1. rearranged form of bare monoclinic ZrO2(001), recoil ejection of O from the surface, kick along the outward normal to the O atom, which has 3 O-Zr bonds to the surface and lies 1.62 Å below the highest atom, 1.07 nm² cell at 0 K: r2SCAN molecular dynamics (remark: not checked against measurements) estimated outward kinetic energy E$_{k}$ retained by the oxygen atom after ejection by a recoil of 12.44 eV 0.14 eV, estimated outward kinetic energy E$_{k}$ retained by the oxygen atom after ejection by a recoil of 13.71 eV 2.05 eV
2. bare bixbyite In2O3(111), recoil ejection of O from the surface, kick 25° from the outward normal at a random open azimuth to the O atom, which has 3 O-In bonds to the surface and is outermost, 1.78 nm² cell at 0 K: r2SCAN molecular dynamics (remark: not checked against measurements) estimated outward kinetic energy E$_{k}$ retained by the oxygen atom after ejection by a recoil of 7.03 eV 0.15 eV, estimated outward kinetic energy E$_{k}$ retained by the oxygen atom after ejection by a recoil of 7.509 eV 0.54 eV, estimated outward kinetic energy E$_{k}$ retained by the oxygen atom after ejection by a recoil of 9.545 eV 2.23 eV
3. pristine amorphous HfO$_{2}$ surface, recoil ejection of O from the surface, kick along the outward normal to the O atom, which has 4 O-Hf bonds to the surface and lies 2.20 Å below the highest atom, 1.19 nm² cell at 0 K: r2SCAN molecular dynamics (remark: not checked against measurements; a learned potential made the glass) estimated outward kinetic energy E$_{k}$ retained by the oxygen atom after ejection by a recoil of 11.48 eV 0.61 eV, estimated outward kinetic energy E$_{k}$ retained by the oxygen atom after ejection by a recoil of 13.51 eV 2.80 eV